* K2BeS2 (space group Ibam): AFQMC on cohesion (with the RPA's size correction) AFQMC cohesive energy 3.623 eV per atom, correlation share of E$_{coh}$ 31 %
* B1 strontium monotelluride: AFQMC on cohesion (with the RPA's size correction) AFQMC cohesive energy 4.04 eV per atom, correlation share of E$_{coh}$ 28 % [experiment: cohesive energy 165 kcal/mol]
* BeZnSi$_2$P$_4$ (space group I$\bar{4}$2m, no. 121): AFQMC on cohesion (with the RPA's size correction) AFQMC cohesive energy 3.97 eV per atom, correlation share of E$_{coh}$ 44 %
* chalcopyrite silver gallium diselenide: AFQMC on cohesion (with the RPA's size correction) AFQMC cohesive energy 3.313 eV per atom, correlation share of E$_{coh}$ 44 % [experiment: cohesive energy 3.651 eV per atom (mass spectrometry)]
* AlSiP$_3$ (space group Pnma, no. 62): AFQMC on cohesion (with the RPA's size correction) AFQMC cohesive energy 4.20 eV per atom, correlation share of E$_{coh}$ 49 %
* CsRbSe$_3$ (space group Cmc2$_1$, no. 36): AFQMC on cohesion (with the RPA's size correction) AFQMC cohesive energy 2.861 eV per atom, correlation share of E$_{coh}$ 48 %
* AgPtO$_2$ (space group P2/m, no. 10): AFQMC on cohesion (with the RPA's size correction) AFQMC cohesive energy 3.97 eV per atom, correlation share of E$_{coh}$ 64 %
* tricalcium diphosphide (space group P$\bar{3}$m1, no. 164): AFQMC on cohesion (with the RPA's size correction) AFQMC cohesive energy 3.72 eV per atom, correlation share of E$_{coh}$ 37 %
* orthorhombic GeS (space group Pnma): AFQMC on cohesion (with the RPA's size correction) AFQMC cohesive energy 3.781 eV per atom, correlation share of E$_{coh}$ 54 % [experiment: cohesive energy 3.71 eV per atom (heats of formation)]
* Rb$_4$OBr$_2$ (space group I4/mmm, no. 139): AFQMC on cohesion (with the RPA's size correction) AFQMC cohesive energy 2.851 eV per atom, correlation share of E$_{coh}$ 38 %
* BaCa$_2$MgSi$_2$O$_8$ (space group P$\bar{3}$, no. 147): AFQMC on cohesion (with the RPA's size correction) AFQMC cohesive energy 6.055 eV per atom, correlation share of E$_{coh}$ 30 %
* Cs$_3$AgF$_6$ (space group I4/mmm, no. 139): AFQMC on cohesion (with the RPA's size correction) AFQMC cohesive energy 3.24 eV per atom, correlation share of E$_{coh}$ 42.8 %
* Mg5Se4S (space group Immm): AFQMC on cohesion (with the RPA's size correction) AFQMC cohesive energy 3.691 eV per atom, correlation share of E$_{coh}$ 33 %
* BaSiN$_2$ (space group Cmce, no. 64): AFQMC on cohesion (with the RPA's size correction) AFQMC cohesive energy 5.44 eV per atom, correlation share of E$_{coh}$ 41 %
* lead disulfide (space group P$\bar{3}$m1, no. 164): AFQMC on cohesion (with the RPA's size correction) AFQMC cohesive energy 3.179 eV per atom, correlation share of E$_{coh}$ 67 %
* CsK$_2$Au$_3$Sb$_2$ (space group R$\bar{3}$m, no. 166): AFQMC on cohesion (with the RPA's size correction) AFQMC cohesive energy 2.837 eV per atom, correlation share of E$_{coh}$ 57 %